Calculated properties

At the rMS-RPBEl level, BaCu2As2 (P4/nmm) (+2.4% shear strain between [001] and [100]) shows a mean density of states in a window of roughly ±0.2 eV centred on EF of 0.381 states/eV per atom, a strain energy of 2.120 meV/atom and a shearing stress (τ) of 1.411 GPa.
According to r²SCAN+SOC, hexagonal LiB (P63/mmc, No. 194) (in the unit cell of IrB) has a mean density of states in a window of roughly ±0.2 eV centred on EF of 0.412 states/eV per atom and an avg. Fermi velocity vF of 6.228 10⁵ m/s.
According to r²SCAN+rVV10, monoclinic PdGeTe4 (P2/m, No. 10) has a mean density of states in a window of roughly ±0.2 eV centred on EF of 0.497 states/eV per atom.
According to GGA-PBEsol, tetragonal LaScZn2 (P4/mmm, No. 123) has a mean density of states in a window of roughly ±0.2 eV centred on EF of 1.007 states/eV per atom, an avg. Fermi velocity vF of 2.803 10⁵ m/s, a Hill shear modulus of 28.47 GPa, an E_VRH of 74.49 GPa, a C11 of 77.54 GPa and a C12 of 55.85 GPa.
At the r²SCAN level, monoclinic SnSTe (C2/m, No. 12) ((100) in-plane biaxial strain of +1.6%) shows a mean density of states in a window of roughly ±0.2 eV centred on EF of 0.147 states/eV per atom.
At the HLE17 level, tetragonal YB2C2 (I4/mcm, No. 140) (in the unit cell of CaB2C2) shows a mean density of states in a window of roughly ±0.2 eV centred on EF of 0.185 states/eV per atom.
According to mBEEF, tetragonal MgNi2Al (P4/mmm, No. 123) (uniaxial strain ε = +0.75% along [110]) has a mean density of states in a window of roughly ±0.2 eV centred on EF of 0.522 states/eV per atom, an avg. Fermi velocity vF of 5.012 10⁵ m/s, a strain energy of 0.420 meV/atom and a σ (uniaxial, tension positive) of 1.619 GPa.
According to rSCAN, CrB-type TaB (uniaxial strain ε = +1.5% along [001]) has a mean density of states in a window of roughly ±0.2 eV centred on EF of 0.198 states/eV per atom and an avg. Fermi velocity vF of 6.662 10⁵ m/s.